formula & space group & system & theory & remark & result \\
\hline
Cr segregated to the coincidence interface between Ru(0001) and O-terminated alpha-quartz SiO₂(0001) & - & substitutional solute on the Ru sublattice at 0.7 Å from the interfacial plane, 0.82 nm² per solute, 13:4 supercell matching, rotation 13.9°, in-plane strain in SiO₂ of -0.9% and -0.9% & r2SCAN meta-GGA & not checked against measurements; an idealized interface, with no sites tried inside the SiO2 & dopant or impurity segregation energy, bulk Ru substitutional site as zero (negative if trapped) -1.35 eV \\
non-crystalline In-Zn oxide of metal composition In:Zn = 2:1 & - & In atom (bonded to 5 O; 3.88 Å from the defect) at an O vacancy (charge 0; the missing O was bonded to 4 In; nearest metals In at 1.7 Å, In at 2.4 Å, In at 2.5 Å, In at 2.8 Å and Zn at 3.7 Å) & HSE06 on r²SCAN geometries & such values missed their lab check, which had only other elements; a learned potential made the glass; includes a lasting rearrangement of the glass; the sign means little, as η is near 1 & ¹¹⁵In quadrupolar coupling constant C_Q 159 MHz \\
a-Ga₂O₃ & - & one N2 molecule, at rest in the lowest-energy site of one cell, centered 2.19 Å from the nearest atom of the pristine glass, shortest contact N–O 2.51 Å & r²SCAN+rVV10 & a learned potential made the glass; bonds of the glass change & highest harmonic normal-mode frequency of the gas species with the glass network fixed 2480 cm^-1; harmonic vibrational frequency of the guest's 2nd highest mode with the glass atoms frozen 270 cm^-1; 3rd highest harmonic vibrational wavenumber of the guest in the rigid glass 230 cm^-1; 4th highest guest harmonic frequency in the frozen-host approximation 210 cm^-1; 5th highest guest harmonic frequency in the frozen-host approximation 170 cm^-1; 6th highest guest harmonic frequency in the frozen-host approximation 140 cm^-1 \\
α-quartz silicon(IV) oxide & P3₂21, no. 154 & complex of Ge incorporated on the Si sublattice and Cu in an interstitial position (Ge_Si–Cuᵢ), charge +2, spin 1/2, about C1 symmetry, nucleus: Cu with 4 O at 1.88 to 2.24 Å, part of the defect and with the most spin & r²SCAN on HSE06 geometries & - & atomic spin population (Voronoi partitioning) 0.698 electrons \\
layered hexagonal ZnO alloyed with Na and Y (16.7% and 16.7% of the cation sublattice, respectively), flat layers imposed & - & relaxed lattice parameters and positions (zero stress), one Zn₃₂Na₈Y₈O₄₈ SQS, no configurational averaging & DFT-LDA & not checked against measurements & E − E_wz 39.4 meV per formula unit \\
hafnium(IV) silicate (HfSiO₄) & I4₁/amd, no. 141 & complex of Al incorporated on the Si sublattice and H in an interstitial position (Al_Si–Hᵢ), charge -1, spin 1/2, about C1 symmetry, nucleus: O with 1 Si at 1.64 Å and 2 Hf at 2.15 to 2.19 Å, 2.1 Å from the atom with the most spin & HSE06 hybrid DFT & this charge is never the stable one & ¹⁷O principal hyperfine coupling constant (smallest in magnitude) -27.0 MHz; ¹⁷O HFC principal value A_ii (second largest in magnitude) -27.1 MHz; ¹⁷O principal hyperfine coupling constant (largest in magnitude) -54.3 MHz; core contribution to the ¹⁷O Fermi contact term 6.67 MHz \\
cleavage of Ni(CO)₄* into Ni(CO)₃* and CO* on δ-Ni₂Si(100) terminated by Ni (axis convention b < a < c) & - & - & r²SCAN+rVV10//rev-vdW-DF2 & the same calculation in rev-vdW-DF2 missed its lab check; it probably has a faster way to split; no saddle, as the path falls straight to the products; the top lies below the separated reactants or products & top of the proposed energy profile, referenced to the adsorbed reactant -0.06 eV; maximum energy along the proposed reaction path, relative to the gas-phase reactant -2.28 eV \\
H-covered Si(001)-2×1 & - & band of the bend of GeH bonded to B, Ge and two Si (mixed with the Ge-B stretch of BH2 bonded to two Ge; 2 modes per cell) at the reacting site after the step BH3(g) + H* → BH2* + H2(g) (at a surface Ge atom next to Ge), 2.4 nm² cell & GGA-PBEsol & not checked against measurements; the product may have lower forms & surface-normal component of the infrared intensity per cell 0.8 km/mol \\